Computed values

| Formula | System | Functional | Remark | Result |
|---|---|---|---|---|
| Ga-doped rutile TiO$_{2}$ with 1 Ga replacing Ti and 1 interstitial Li per 16 formula units | single-domain Cm phase, lowest-energy configuration sampled, clamped at its stress-free lattice, 0 K, parent rutile axes ordered a ≤ b | LDA | the same calculation in r2SCAN+rVV10 missed its lab check; the rutile cell can't hold a distortion that may lower it; undoped rutile TiO2 comes out much too soft | isotropic average of the static dielectric tensor 104; total (electronic + ionic) dielectric constant along a 84.3; zero-frequency dielectric constant for E ∥ b 91.2; static relative permittivity along the c axis 137 |
| clean Si(001)-2×1 | reaction H2O(g) → OH* + H* (dissociative adsorption) at facing atoms of two dimer rows (bare Si and bare Si), 2.36 nm² cell | r2SCAN+rVV10 | a state with two lone dangling bonds may have a lower, spin-polarized form | product-state change in the outward cell dipole, referenced to the surface before the step 0.16 e Å |